Task: estimate the r²SCAN+rVV10 result for SeIBr2 [Imm2].
Answer: magnetization M 0.0 μ_B/atom

Q: What does DFT-r2SCAN give for Cu9P4 [Pm-3m]?
A: The magnetization M is 0.0 μ_B/atom.

Task: estimate the DFT-r2SCAN result for BaPbSn2 [R-3m].
Answer: magnetization M 0.0 μ_B/atom

Task: estimate the r²SCAN+rVV10 result for Li2BaGeSe4 [I-42m].
Answer: magnetization M 0.0 μ_B/atom

Task: estimate the r²SCAN+rVV10 result for Y3MgN [Pm-3m].
Answer: magnetization M 0.0 μ_B/atom

Task: estimate the DFT-r2SCAN result for MgPd2Ga [Fm-3m].
Answer: magnetization M 0.0 μ_B/atom

Task: estimate the r²SCAN+D4 result for tetradymite-type Hf2PTe2.
Answer: magnetization M 0.0 μ_B/atom

Q: What does DFT-r2SCAN give for MgV2CN2 [P-3m1]?
A: The magnetization M is 0.0 μ_B/atom.

Q: What does r²SCAN+rVV10 give for ZrNI [P21/c]?
A: The magnetization M is 0.0 μ_B/atom.

Q: What does r²SCAN+rVV10 give for NaScI2Cl6 [C2/m]?
A: The magnetization M is 0.0 μ_B/atom.

Q: What does DFT-r2SCAN give for BaCaTi2O6 [Pmc21]?
A: The magnetization M is 0.0 μ_B/atom.

Task: estimate the r²SCAN+rVV10 result for RbAuC4 [Fmmm].
Answer: magnetization M 0.0 μ_B/atom

Task: estimate the r²SCAN+rVV10 result for Cs2K7O3I3 [P4/mmm].
Answer: magnetization M 0.0 μ_B/atom

Q: What does DFT-r2SCAN give for TaFe2 [I4/mmm]?
A: The magnetization M is 1.2 μ_B/atom.

Q: What does DFT-r2SCAN give for W2MoSe6 [P-62m]?
A: The magnetization M is 0.0 μ_B/atom.

Q: What does DFT-r2SCAN give for TaNbH6As4O18 [P1]?
A: The magnetization M is 0.0 μ_B/atom.